cubic MnNiRuSn (F-43m) / r2SCAN / occupation n_3d per Mn atom: 5.6 / manganese 3d band centre (filled states only, Fermi level at zero): -2.93 eV / occupation n_3d per Ni atom: 8.9 / nickel 3d band centre (filled states only, Fermi level at zero): -2.52 eV / occupation n_4d per Ru atom: 7.7 / ruthenium 4d band centre (filled states only, Fermi level at zero): -2.48 eV
triclinic C18H10CrO5 (P-1) / r2SCAN+rVV10 / occupation n_3d per Cr atom: 5.2 / band center ε_3d − E_VBM of occupied Cr states: -1.34 eV / occupation n_1s per H atom: 0.7 / band center ε_1s − E_VBM of occupied H states: -6.37 eV / occupation n_2p per C atom: 2.6 / band center ε_2p − E_VBM of occupied C states: -5.47 eV
Zr3FeCo8 (R3m) / r2SCAN / occupation n_4d per Zr atom: 3.3 / zirconium 4d band centre (filled states only, Fermi level at zero): -2.71 eV / occupation n_3d per Fe atom: 6.6 / iron 3d band centre (filled states only, Fermi level at zero): -3.29 eV / occupation n_3d per Co atom: 7.8 / cobalt 3d band centre (filled states only, Fermi level at zero): -2.62 eV
triclinic C19H15N3O3 (P-1) / r2SCAN+rVV10 / occupation n_2p per N atom: 3.2 / band center ε_2p − E_VBM of occupied N states: -4.84 eV
orthorhombic Li2ZnI3Br (Pmn2_1) / r2SCAN+rVV10 / occupation n_3d per Zn atom: 10 / band center ε_3d − E_VBM of occupied Zn states: -5.83 eV / occupation n_5p per I atom: 5.6 / band center ε_5p − E_VBM of occupied I states: -1.14 eV / occupation n_4p per Br atom: 5.7 / band center ε_4p − E_VBM of occupied Br states: -1.91 eV
trigonal MgIrZnSi (P-3m1) / r2SCAN / occupation n_5d per Ir atom: 8.4 / iridium 5d band centre (filled states only, Fermi level at zero): -3.40 eV / occupation n_3d per Zn atom: 10 / zinc 3d band centre (filled states only, Fermi level at zero): -7.42 eV / occupation n_3p per Si atom: 3.3 / silicon 3p band centre (filled states only, Fermi level at zero): -4.05 eV
monoclinic NiCrO4·H2O (C2/c) / r2SCAN+U / occupation n_3d per Ni atom: 8.1 / band center ε_3d − E_VBM of occupied Ni states: -2.53 eV / occupation n_3d per Cr atom: 3.9 / band center ε_3d − E_VBM of occupied Cr states: -3.95 eV / occupation n_2p per O atom: 4.8 / band center ε_2p − E_VBM of occupied O states: -3.00 eV
orthorhombic Ho2ReB6 (Pbam) / r2SCAN / occupation n_5d per Ho atom: 2.1 / holmium 5d band centre (filled states only, Fermi level at zero): -3.49 eV / occupation n_5d per Re atom: 5.7 / rhenium 5d band centre (filled states only, Fermi level at zero): -2.53 eV / occupation n_2p per B atom: 2.5 / boron 2p band centre (filled states only, Fermi level at zero): -3.89 eV
rhombohedral Ba2RhPdGa6 (R-3m) / r2SCAN / occupation n_5p per Ba atom: 5.9 / barium 5p band centre (filled states only, Fermi level at zero): -13.88 eV / occupation n_4d per Rh atom: 8.4 / rhodium 4d band centre (filled states only, Fermi level at zero): -2.88 eV / occupation n_4d per Pd atom: 9.3 / palladium 4d band centre (filled states only, Fermi level at zero): -3.51 eV
monoclinic Y5Se6 (C2/m) / r2SCAN+rVV10 / occupation n_4d per Y atom: 2.1 / occupation n_4p per Se atom: 4.6 / selenium 4p band centre (filled states only, Fermi level at zero): -4.59 eV
monoclinic C12H8N4Nd2O14 (C2/c) / r2SCAN+rVV10 / occupation n_5d per Nd atom: 1.2 / band center ε_5d − E_VBM of occupied Nd states: -3.95 eV / occupation n_2p per C atom: 2.2 / band center ε_2p − E_VBM of occupied C states: -5.57 eV / occupation n_2p per O atom: 4.7 / band center ε_2p − E_VBM of occupied O states: -3.15 eV
Fr2PtS2 (Immm) / r2SCAN+rVV10 / occupation n_5d per Pt atom: 8.7 / band center ε_5d − E_VBM of occupied Pt states: -2.81 eV / occupation n_3p per S atom: 4.9 / band center ε_3p − E_VBM of occupied S states: -3.03 eV
hexagonal Y3Rh9Sn3P2 (P-62m) / r2SCAN / occupation n_4d per Y atom: 2.0 / yttrium 4d band centre (filled states only, Fermi level at zero): -3.18 eV / occupation n_4d per Rh atom: 8.4 / rhodium 4d band centre (filled states only, Fermi level at zero): -2.95 eV / occupation n_5s per Sn atom: 1.3 / tin 5s band centre (filled states only, Fermi level at zero): -8.63 eV
monoclinic Sc2MnGe2 (C2/m) / r2SCAN / occupation n_3d per Sc atom: 1.9 / scandium 3d band centre (filled states only, Fermi level at zero): -1.97 eV / occupation n_3d per Mn atom: 5.7 / manganese 3d band centre (filled states only, Fermi level at zero): -3.04 eV / occupation n_4s per Ge atom: 1.4 / germanium 4s band centre (filled states only, Fermi level at zero): -9.27 eV
monoclinic PtAu2Sn8 (C2/m) / r2SCAN / occupation n_5d per Pt atom: 9.0 / platinum 5d band centre (filled states only, Fermi level at zero): -3.85 eV / occupation n_5d per Au atom: 9.6 / gold 5d band centre (filled states only, Fermi level at zero): -5.21 eV / occupation n_5s per Sn atom: 1.6 / tin 5s band centre (filled states only, Fermi level at zero): -7.01 eV
CuZn2MnS4 (I-42m) / r2SCAN / occupation n_3p per S atom: 5.1 / sulfur 3p band centre (filled states only, Fermi level at zero): -3.31 eV